ZrB2 contact on α-Ga2O3(11-20); r²SCAN; interface energy E_int: -1.49 J/m^2
ErAu on ZnO(10-10); r²SCAN; interface energy E_int: -3.83 J/m^2